Within transition-state theory on r2SCAN+rVV10 (no better than guessing on published processes), the initial uptake of trimethylaluminium after the inhibitor aniline (100 Pa; a full layer wherever it stays) on W(110) (clean) vs. a-SiO<sub>2</sub> (4.1 OH nm⁻²) (precursor partial pressure 10 Pa) (remark: this method missed its lab check on sticking probabilities; first steps on ideal surfaces, not a film's selectivity; one patch of a glass that a learned potential made; the slab has a lower form; this approach missed its lab check on selectivity; uptake on W(110) is rough) is found to have a log10 of the uptake selectivity for W(110) over SiO<sub>2</sub> (ratio of rates) at 150 °C of 0.0.